First-principles data

- HfNiSi2 (Pmn21), (100) surface, 3.8 Å film: GGA-PBEsol ⟨dNN⟩ 2.386 Å, slab thickness d between the centres of the outermost atoms 2.301 Å, minimum distance between any two atoms 2.279 Å
- rock-salt LiF, (110) surface plane, 4.3 Å slab: r²SCAN ⟨dNN⟩ 1.939 Å, slab thickness d between the centres of the outermost atoms 2.748 Å, minimum distance between any two atoms 1.908 Å
- trigonal InAl₂N₃ (No. 156), (112̄0) surface plane, 6.5 Å slab: GGA-PBE ⟨dNN⟩ 1.883 Å, slab thickness d between the centres of the outermost atoms 5.444 Å, minimum distance between any two atoms 1.791 Å
- MnFe (Pm-3m), (110) surface, 9.7 Å film: DFT-LDA (remark: doubtful) ⟨dNN⟩ 2.325 Å, slab thickness d between the centres of the outermost atoms 8.079 Å, minimum distance between any two atoms 2.244 Å
- trigonal MnFeCo (No. 156), (112̄0) surface plane, 3.6 Å slab: DFT-LDA (remark: doubtful) ⟨dNN⟩ 2.196 Å, slab thickness d between the centres of the outermost atoms 2.188 Å, minimum distance between any two atoms 2.116 Å
- monoclinic W₃MoS₆Se₂ (No. 8), nanosheet, 1 ML: PBE+D3(BJ) ⟨dNN⟩ 2.427 Å, distance between the outermost atomic planes 3.311 Å, lattice constant a 3.188 Å, length of lattice vector b 11.04 Å
- tetragonal VMnP (No. 129), (100) surface plane, 6.9 Å slab: GGA-PBE (remark: doubtful) ⟨dNN⟩ 2.348 Å, slab thickness d between the centres of the outermost atoms 5.596 Å, minimum distance between any two atoms 2.304 Å
- hexagonal LaYAl₆ (No. 187), (112̄0) surface plane, 6.4 Å slab: GGA-PBEsol ⟨dNN⟩ 2.808 Å, slab thickness d between the centres of the outermost atoms 5.844 Å, minimum distance between any two atoms 2.720 Å
- tetragonal RuNiAl₂ (No. 123), (110) surface plane, 4.2 Å slab: GGA-PBE ⟨dNN⟩ 2.498 Å, slab thickness d between the centres of the outermost atoms 2.124 Å, minimum distance between any two atoms 2.479 Å
- PdTe₂, film, in (101̄0) orientation,, ~10 Å thick, outermost Te replaced by Se: GGA-PBEsol ⟨dNN⟩ 2.603 Å, distance between the outermost atomic planes 8.626 Å, nearest-neighbour distance from a substitution site to the rest of the slab 2.542 Å
- Pt2GeSi (Pmn21), (100) surface, 5.5 Å film: GGA-PBE ⟨dNN⟩ 2.432 Å, slab thickness d between the centres of the outermost atoms 3.814 Å, minimum distance between any two atoms 2.392 Å
- monoclinic Sc₂InN₃ (No. 12), (100) surface plane, 14.4 Å slab: GGA-PBEsol ⟨dNN⟩ 2.182 Å, slab thickness d between the centres of the outermost atoms 12.89 Å, minimum distance between any two atoms 2.057 Å
- Sc3In2GaN6 (C2/m), (100) surface, 9.7 Å film: GGA-PBE ⟨dNN⟩ 2.102 Å, slab thickness d between the centres of the outermost atoms 8.055 Å, minimum distance between any two atoms 1.978 Å
- tetragonal Fe₂As (No. 129), (001) surface plane, 11.6 Å slab: GGA-PBEsol ⟨dNN⟩ 2.385 Å, slab thickness d between the centres of the outermost atoms 9.166 Å, minimum distance between any two atoms 2.315 Å
- rhombohedral Y₂CoAgSb₂ (No. 160), (112̄0) surface plane, 6.8 Å slab: GGA-PBEsol ⟨dNN⟩ 2.650 Å, slab thickness d between the centres of the outermost atoms 5.583 Å, minimum distance between any two atoms 2.516 Å
- MoO₂, film, in (100) orientation,, ~9 Å thick, outermost O replaced by Se: GGA-PBEsol ⟨dNN⟩ 2.020 Å, distance between the outermost atomic planes 10.30 Å, nearest-neighbour distance from a substitution site to the rest of the slab 2.434 Å
- NaCl-type SnSb, (110) surface plane, 12.9 Å slab: GGA-PBEsol ⟨dNN⟩ 2.941 Å, slab thickness d between the centres of the outermost atoms 10.78 Å, minimum distance between any two atoms 2.913 Å
- NbMo2 (P-3m1), (10-10) surface, 5.3 Å film: GGA-PBEsol (remark: doubtful: the cells may differ in a second way, such as a distortion that only some of them made, so their differences needn't come from the stated change) ⟨dNN⟩ 2.518 Å, slab thickness d between the centres of the outermost atoms 3.496 Å, minimum distance between any two atoms 2.506 Å
- monoclinic ZrTiO₄ (No. 13), (001) surface plane, 7.6 Å slab: GGA-PBEsol ⟨dNN⟩ 1.922 Å, slab thickness d between the centres of the outermost atoms 6.066 Å, minimum distance between any two atoms 1.792 Å
- Sc2AlN3 (Immm), (001) surface, 13.9 Å film: GGA-PBE ⟨dNN⟩ 2.107 Å, slab thickness d between the centres of the outermost atoms 12.08 Å, minimum distance between any two atoms 1.978 Å
- B1 GeC, (001) surface plane, 10.8 Å slab: r²SCAN ⟨dNN⟩ 2.138 Å, slab thickness d between the centres of the outermost atoms 8.593 Å, minimum distance between any two atoms 2.126 Å
- orthorhombic Sb₂Te₃ (No. 71), (010) surface plane, 6.2 Å slab: GGA-PBEsol ⟨dNN⟩ 2.869 Å, slab thickness d between the centres of the outermost atoms 3.938 Å, minimum distance between any two atoms 2.774 Å
- orthorhombic Fe₅Ni (No. 65), (100) surface plane, 4.0 Å slab: GGA-PBE ⟨dNN⟩ 2.403 Å, slab thickness d between the centres of the outermost atoms 2.040 Å, minimum distance between any two atoms 2.384 Å
- A-type Y2O3 (P-3m1), (0001) surface, 11.6 Å film: GGA-PBEsol ⟨dNN⟩ 2.261 Å, slab thickness d between the centres of the outermost atoms 9.946 Å, minimum distance between any two atoms 2.186 Å
- trigonal Ga₂TeSe (No. 164), nanosheet, number of layers: 2: PBE+D3(BJ) ⟨dNN⟩ 2.513 Å, distance between the outermost atomic planes 12.94 Å, mean interlayer distance 7.918 Å
- rhombohedral GaAl₄P₅ (No. 160), (112̄0) surface plane, 7.7 Å slab: GGA-PBEsol ⟨dNN⟩ 2.334 Å, slab thickness d between the centres of the outermost atoms 6.228 Å, minimum distance between any two atoms 2.319 Å
- tetragonal CsFe₂As₂ (No. 139), (101) surface plane, 3.6 Å slab: GGA-PBEsol ⟨dNN⟩ 2.565 Å, slab thickness d between the centres of the outermost atoms 2.692 Å, minimum distance between any two atoms 2.305 Å
- NbW6 (C2/m), (110) surface, 13.2 Å film: GGA-PBE ⟨dNN⟩ 2.678 Å, slab thickness d between the centres of the outermost atoms 12.20 Å, minimum distance between any two atoms 2.559 Å
- rhombohedral HfTaC₂ (No. 166), (112̄0) surface plane, 6.4 Å slab: GGA-PBE ⟨dNN⟩ 2.119 Å, slab thickness d between the centres of the outermost atoms 4.757 Å, minimum distance between any two atoms 2.057 Å
- monoclinic CoCu₃ (No. 15), (001) surface plane, 3.5 Å slab: GGA-PBEsol ⟨dNN⟩ 2.363 Å, slab thickness d between the centres of the outermost atoms 1.772 Å, minimum distance between any two atoms 2.194 Å
- rhombohedral TiOF (No. 166), (0001) surface plane, 17.3 Å slab: GGA-PBEsol ⟨dNN⟩ 2.087 Å, slab thickness d between the centres of the outermost atoms 16.12 Å, minimum distance between any two atoms 1.990 Å
- monoclinic Cr₂MoS₆ (No. 12), nanosheet, number of layers: 2: PBE+D3(BJ) ⟨dNN⟩ 2.276 Å, distance between the outermost atomic planes 8.703 Å, mean interlayer distance 5.550 Å